DFT results

Q: What does PBE give for Li3FeP2 (space group Pn-3m)?
A: The net magnetic moment is 0.00 μB/atom.

Task: estimate the GW (G₀W₀@r2SCAN) result for LiAlSiO4 (space group C2221) (start: r²SCAN).
Answer: calculated band gap 8.78 eV

Task: estimate the PBE result for Li<sub>11</sub>Ga<sub>3</sub> (space group R3m, No. 160).
Answer: formation energy -0.20 eV/atom

Task: estimate the an optimally tuned hybrid (PBE-based) result for HfSiO4 (space group I41/amd).
Answer: tuned share of exact exchange at short range 31.9 % and spread of the Wannier function that it's tuned on 0.98 Å²

Task: estimate the PBE result for Na<sub>3</sub>Cu<sub>3</sub>As<sub>2</sub> (space group R-3m, No. 166).
Answer: density 4.24 g/cm³ and energy above competing phases -11 meV/atom

Q: What does r2SCAN give for ThRe3C2 (space group P6/mmm, #191)?
A: The net magnetic moment is 0.00 μB/atom.

Task: estimate the r2SCAN+U result for Ba<sub>3</sub>AgCoFeO<sub>8</sub> (space group P3m1, No. 156).
Answer: formation energy -1.91 eV/atom

Task: estimate the r2SCAN result for NiGeO<sub>3</sub> (space group R-3, No. 148).
Answer: formation energy -1.57 eV/atom

Q: What does r2SCANh give for LaScSe<sub>3</sub> (space group Pnma, No. 62)?
A: The calculated band gap is 1.20 eV.

Q: What does PBE give for Np<sub>2</sub>Rh<sub>2</sub>Sn (space group P4/mbm, No. 127)?
A: The density is 12.68 g/cm³, the energy above competing phases is -14 meV/atom, the cohesive energy is 5.36 eV/atom and the states at Fermi level is 2.15 per eV per atom.

Q: What does r2SCAN give for Rb<sub>2</sub>TiTeS<sub>2</sub> (space group Cmcm, No. 63)?
A: The electronic permittivity by r2SCAN is 5.56.

Q: What does r2SCAN+rVV10 give for Cs<sub>2</sub>BeTe<sub>2</sub> (space group Ibam, No. 72)?
A: The formation energy is -1.00 eV/atom.

Q: What does r2SCAN+U fit to orders, Monte Carlo give for Rb<sub>2</sub>MnPdF<sub>6</sub> (space group P4/mmm, No. 123)?
A: The Néel temperature by the fit to orders is 492 K.

Task: estimate the PBEsol+DMFT at 600 K with a fixed double counting, paramagnetic result for ThCoP (space group P6<sub>3</sub>/mmc, No. 194) (double counting: fixed, kelvin: 600).
Answer: paramagnet's gap by DMFT 0.0 eV, mass enhancement by DMFT 1.2, electronic heat capacity coefficient γ by DMFT, per formula unit 6.7 mJ/(mol K²), paramagnet's largest lasting local moment along one axis by DMFT 0.1 μB and largest instantaneous local moment along one axis by DMFT 1.41 μB

Task: estimate the r2SCAN result for Y<sub>2</sub>NiAl<sub>4</sub>Ge<sub>2</sub> (space group I4/mmm, No. 139).
Answer: volume 18.3 Å³/atom

Q: What does r2SCAN+U give for MgFeOF<sub>3</sub> (space group Cc, No. 9)?
A: The largest altermagnetic splitting is 0.32 eV, the mean altermagnetic splitting is 0.078 eV and the lead of the best altermagnetic order over the best other is 3.8 meV per magnetic atom.